Calculated properties

Q: What does HSE06 hybrid DFT give for PtSnMoS6 (No. 5)?
A: The calculated electronic band gap is 0.35 eV.

Task: estimate the GGA-PBEsol result for PtAgCu2 (No. 139).
Answer: electronic density of states near the Fermi level (within about 0.4 eV) 0.314 states/eV per atom

Q: What does rev-vdW-DF2 give for a (001)-oriented alpha-Sr2VO4 surface (No. 139) (6.3 Å film) (remark: doubtful: differences from other cells or methods may come from unequal k-meshes, smearings or other settings)?
A: The maximum local spin moment is 0.641 μB.

Task: estimate the r2SCAN meta-GGA result for neutral Te_Ag in AgCuSnTe3 (No. 11) (24-atom cell) (remark: doubtful: the cells may differ in a second way, such as a distortion that only some of them made, so their differences needn't come from the stated change).
Answer: largest host-atom relaxation distance 0.418 Å

Q: What does r2SCAN meta-GGA give for a neutral Ge vacancy in YCuMnGe2 (I-4m2) (25-atom cell, from the pure elements)?
A: The E_f is 1.61 eV.

Task: estimate the optB86b-vdW result for neutral Ar_i in ScHfSb (No. 129) (24-atom cell).
Answer: electronic density of states near the Fermi level (within about 0.4 eV) 0.727 states/eV per atom

Task: estimate the HSE06 hybrid DFT result for Ba2Pt4NiGe3 (P-4m2).
Answer: electronic density of states near the Fermi level (within about 0.4 eV) 0.527 states/eV per atom

Task: estimate the HSE12 result for Gd_Y in Y2ScIn3Se6 (No. 12) (1 in 6).
Answer: calculated largest eigenvalue gap in the neighborhood of the Fermi level 1.178 eV, total magnetization of the cell 7 μB and maximum local spin moment 7.046 μB